First-principles data

*CH$_{3}$CH(CH$_{3}$)NCHCH → *CH$_{3}$C(CH$_{3}$)NCHCH + *H on NiSi$_{2}$(111) (Si-terminated) by r²SCAN+rVV10//rev-vdW-DF2 (remark: not checked against measurements) => reaction energy relative to isolated adsorbed species, without coadsorbate interactions 0.69 eV
α-quartz SiO$_{2}$, Cu at an interstitial site, overall spin moment 1 μB when the defect charge is 0, 0 μB when it is -1, metastable arrangement when it is -1 by DFT (r2SCAN) (remark: one charge is never the lowest (negative U); such values missed their lab check) => emission bandwidth at 0 K for hole capture by a center of charge -1 0.62 eV
cyclo[CH2CHCHCHCHCH] adsorbed on Ru(0001) precovered with 9.8 O per nm², 1.02 nm² of surface per periodic cell by rev-vdW-DF2 (remark: an adsorbed state may be short-lived) => adsorbate net charge from Bader charge analysis 0.01 e, change in work function due to adsorption -1.20 eV, highest harmonic vibrational frequency of the adsorbate 3112 cm⁻¹
initially bare Si(100), with buckled dimers (p(2×2)), after adsorbing 3.4 H per nm², reaction 1/2 H2(g) → H(surface), 1.18 nm² cell by RPBE//r²SCAN+rVV10 (remark: r2SCAN+rVV10 missed its lab check on metals) => integral reaction energy at this coverage, averaged from zero coverage -0.86 eV, incremental reaction energy, averaged from 1.7 per nm² up to this coverage -0.88 eV
hydroxylated hexagonal La$_{2}$O$_{3}$(0001) with a surface OH concentration of 10.0 × 10¹⁴ cm⁻², O atom (in CH3O3S; bonded to S; accepting an H bond from O) of the adsorbed product of the step OH* + MeSO3H → O3SMe* + H2O, surface coverage 0.83 nm⁻² by r²SCAN ΔSCF on r²SCAN+rVV10 geometries (remark: not checked against measurements; one of several forms of this termination; the surface is metastable, as it has a lower form; the product may have lower forms; a little less sure, as it converged slowly) => O 1s BE shift (ref. S-bonded O in MeSO3H gas) -2.29 eV, final-state (screening) part of the O 1s shift (relative to O bonded to S in gaseous MeSO3H) -1.40 eV
CoCp2 adsorbed on 4H-SiC(0001), with one OH on each top Si atom, associative (non-dissociative) adsorption at 1.02 nm⁻² by r²SCAN+rVV10 (remark: the gap nearly closes, so it's sensitive to the cell and method; an idealized termination) => Q$_{Bader}$(adsorbate), net 0.02 e, vacuum level shift upon adsorption -0.07 eV, magnitude of the net Hirshfeld spin moment on the adsorbate 0.99 Bohr magnetons
amorphous TiO$_{2}$ with 4.1×10¹⁴ OH/cm², reaction O-H* + HfCl4 → O-HfCl3* + HCl at a full inhibitor layer of (dimethylamino)trimethylsilane (bound by SiMe3(NMe2) + H* → SiC3H9* + C2H7N; 3.4 per nm²), less one molecule per cell,, surface cell area 1.46 nm², p = 10 Pa by transition-state theory on ωB97M-V//r²SCAN+rVV10 (remark: not checked against measurements; one patch of a glass that a learned potential made; with estimated vibrations) => activation energy of the reaction from the adsorbed state, from the local Arrhenius slope at 250 °C 1.08 eV, log10 of the forward rate constant from the adsorbed state (s⁻¹) at 250 °C 2.7, log10(k$_{rev}$/s⁻¹) at 250 °C 9.5, decadic logarithm of the reaction probability per incident molecule at 250 °C 0.0
NH$_{3}$* + F* → NH$_{2}$* + HF* on Mo(110) (10.7 F/nm² precoverage), 1.12 nm² of surface per periodic cell by optB88-vdW//rev-vdW-DF2 (remark: the same calculation in rev-vdW-DF2 missed its lab check on clean surfaces' barriers; the layer rearranges into a higher form than its reference, and a lower one may exist; the layer has a lower arrangement that the search missed) => activation energy E$_{a}$ (reference: reactants adsorbed separately) 1.16 eV
an isolated pair of neutral O and Cl atoms, lowest electronic state found, relative to the separate atoms by scalar-relativistic ωB97M-V (remark: not checked against measurements) => interaction energy at a separation of 0.35 Å 908.2 eV, interaction energy at a separation of 0.4 Å 651.8 eV, interaction energy at a separation of 0.45 Å 485.3 eV, interaction energy at a separation of 0.5 Å 372.5 eV, interaction energy at a separation of 0.6 Å 225.0 eV, interaction energy at a separation of 0.7 Å 126.6 eV
the aqueous cleavage of the Ge-O bond of Ge(OH)2F-OSiH3 (a cluster model of SiGe's oxide) by water, 3 further explicit waters, in pure water, associative path by LC-ωPBE-D3(BJ)/SMD//B3LYP-D4 (remark: this method missed its lab check) => G$_{rel}$ of the reactant complex (RC) at 25 °C, with the infinitely separated reactants set to zero 11.6 kJ/mol, free energy of the Ge–O bond-forming transition state TS1 relative to the isolated reactants at 25 °C 21.8 kJ/mol, G$_{rel}$ of the 1st intermediate (adduct, T = 25 °C, referenced to separated reactants) -0.3 kJ/mol, ΔG(IM2) relative to isolated reactants (adduct, T = 25 °C) 18.5 kJ/mol, free energy of adduct intermediate IM3 with respect to the isolated reactants at 25 °C 19.1 kJ/mol, relative Gibbs energy of TS4 (Ge-O bond breaking, 25 °C, separated reactants set to zero) 29.6 kJ/mol
gaseous GeH2(iPr)⁺, singlet, cation of: dihydrido(isopropyl)germanium by ωB97X-D3(BJ) => Hirshfeld charge q(Ge) 0.63 e, Hirshfeld charge per terminal H on the central Ge atom 0.02 e, Hirshfeld charge of the iPr ligand 0.34 e
the aqueous equilibrium [Cd(OH)(H2O)5]⁺ ⇌ [Cd(OH)2(H2O)3] + H2O + H⁺ by ωB97M-V/C-PCM//B3LYP-D4 with no outer waters and a literature proton hydration energy (remark: the same calculation in ωB97M-V/SMD missed its lab check) => pK_a at 25 °C 9.4
zinc blende AlP [F-43m], P-site As, neutral, defect concentration 1 × 10²⁰ cm⁻³ by r²SCAN + T-matrix and Boltzmann transport (remark: this method missed its lab check) => lattice thermal conductivity κ$_{L}$ at 300 K for a boundary mean free path of 20 nm 12.0 W m-1 K-1, lattice thermal conductivity κ$_{L}$ at 300 K for a boundary mean free path of 100 nm 25.4 W m-1 K-1, lattice thermal conductivity κ$_{L}$ at 300 K for a boundary mean free path of 1000 nm 43.9 W m-1 K-1
bare W(110), reaction Ru(EtCp)2 → C14H17Ru* + H* (by C-H scission; Ru(EtCp)2 = bis(ethylcyclopentadienyl)ruthenium) at a full inhibitor layer of (dimethylamino)trimethylsilane (bound by SiMe3(NMe2) → SiC5H14N* + ½ H2; 2.0 per nm²), 1.48 nm² cell, gas at 10 Pa by transition-state theory on rev-vdW-DF2//r²SCAN+rVV10 (remark: not checked against measurements; assumes that the H is carried off; the inhibitors move aside, over an unknown barrier; with estimated vibrations) => log10(r$_{net}$ / s⁻¹) per site at 150 °C, competing reactions neglected -10.9, log10(r$_{net}$ / s⁻¹) per site at 250 °C, competing reactions neglected -9.2, log10(r$_{net}$ / s⁻¹) per site at 350 °C, competing reactions neglected -8.0
β-Si3N4 [P63/m], Ge on N's site, on the N site with 3 Si neighbours at a mean 1.73 Å, net spin 1 μB at charge +2 and 0 μB at charge +1 by DFT (r2SCAN) (remark: one charge is never the lowest (negative U); one charge would lose its carrier to a band; such energies were too low in their lab check) => E$_{em}$ for electron capture at q = +2 (vertical, if radiative) 4.41 eV, vertical photoionisation energy for hole release from charge state +2 0.58 eV
fluorine substituting for oxygen in amorphous indium gallium oxide with In:Ga = 1:2, O site, d(O–Ga) = 1.94, 1.97 Å and d(O–In) = 2.19 Å in the pristine structure, E$_{F}$ = E$_{CBM}$, chemical potentials from ½F$_{2}$ and ½O$_{2}$ by HISS (remark: a learned potential made the glass; not checked against measurements; one site in one model; includes a lasting rearrangement of the glass) => formation energy in charge state -1 0.35 eV